When intermetallic Pd5Mn in Cmmm is calculated with r2SCAN, the density ρ is 10.89 g cm⁻³, the mean nearest-neighbour (NN) spacing is 2.747 Å, the length of lattice vector a is 3.892 Å, the lattice parameter b is 11.79 Å, the lattice constant c is 3.903 Å and the average distance from the Mn site to its 12 nearest neighbors is 2.754 Å.
We ran TASK on ordered SrCd0.5Zn0.5OS in P3m1 (on the lattice of Ba2CdZnO2S2) and found that its theoretical smallest valence-to-conduction band gap at the same k-point is 3.455 eV.
We ran r2SCAN on ordered ZnTe0.25S0.25Se0.5 in Cm (-1.2% uniaxial strain along [010]) and found that its E_strain is 0.930 meV per atom and its uniaxial normal stress (compression negative) is -1.003 GPa.
We ran r²SCAN+rVV10 on cobalt digermanide (CoGe2) in C2/m (+3% biaxial strain in the (001) plane) and found that its density of states within about 0.2 eV of the Fermi energy is 0.522 states/eV per atom.